[hybrid DFT (HSE06)] tetragonal HfTa2Mn3 in P4/mmm, No. 123, (110)-oriented surface, slab thickness = 4.3 Å: theoretical electronic band gap = 0.00 eV
[DFT (LDA)] hexagonal Ta5As2P3 in P-6m2, No. 187, Va(Ta)^{0} defect (site 3 of 3), 30-atom host supercell, chemical potentials taken from the elemental phases (remark: doubtful: it includes the strain energy of another functional's geometry): formation energy E_f = 4.61 eV